Computed values

Cd5Zn3S7Te [Cm] | Stillinger-Weber (force field) | softest optical mode frequency at q = 0 (negative if unstable): 76.56 1/cm
HfTiPtS6 [P3m1] | r2SCAN+D3(BJ) | V/N: 20.1 Å³/atom
Ta2CoAl4 [Cm, No. 8] | r2SCAN+rVV10 | density of states within about 0.2 eV of the Fermi energy: 0.376 states/eV per atom | spin polarization near the Fermi level: -5.46 % | maximum site-projected spin moment: 1.470 μB
MnNbZn4 [F-43m] | PET-OMat-S (machine-learned potential) | V/N: 14.7 Å³/atom
BaAl2V2O8 [P-3, No. 147] | PBEsol+SOC | net magnetic moment μ: 0.15 Bohr magnetons per atom
ordered ZnSe0.25Te0.5S0.25 [Cm, No. 8], +1.6% uniaxial strain along [001] | optB88-vdW | calculated band-gap energy: 0.90 eV
TaV5O12 [C2/m, No. 12] | DFT (PBEsol) | formation energy: -2.55 eV/atom
Hf5C4O [R-3m, No. 166], -1% uniaxial strain along [11-20] | SOGGA | density of states within about 0.2 eV of the Fermi energy: 0.273 states/eV per atom
Ca2La2Pd2CuAg [Cm] | rev-vdW-DF2 | density of states within about 0.2 eV of the Fermi energy: 0.688 states/eV per atom
MgTa2S4 [Imm2, No. 44], at 8 GPa | SevenNet-0 (machine-learned potential) | V/N: 17.3 Å³/atom
CaTiPb2O6 [F-43m, No. 216], on the lattice of CaZrPb2O6 | HSE06+BSE | optical reflectivity at a wavelength of 589 nm: 20.99 % | n(589 nm): 2.691
GaLuO3 [R3m, No. 160] | rev-vdW-DF2 | V/N: 13.0 Å³/atom
FeGa12 [Im-3, No. 204] | DFT (PBEsol) | V/N: 15.9 Å³/atom
Hf2Si (dihafnium silicide) [I4/mcm, No. 140], +1.5% uniaxial strain along [100] | WC | density of states within about 0.2 eV of the Fermi energy: 0.416 states/eV per atom
Lu3CAs [Cmcm, No. 63] | r2SCAN+SOC | density of states within about 0.2 eV of the Fermi energy: 0.603 states/eV per atom
GaBNAs [Pmm2, No. 25] | TASK | calculated band-gap energy: 0.00 eV